Computed values

Formula; Case; Functional; Remark; E_sol (vs. free gas, < 0 if bound) [eV]
La2Si2O7 glass; one H2O molecule, lowest-energy site in one cell, centered 2 Å from the nearest atom of the pristine glass, shortest contact H–O 1.51 Å; rev-vdW-DF2 on r2SCAN+rVV10 geometries; "not checked against measurements; a learned potential made the glass; bonds of the glass change; for the intact gas, which may also react with the glass"; -0.89